We ran HSE on HfTiSn2C4 [P3m1] and found that its ΔE$_f$ is 0.27 eV/atom.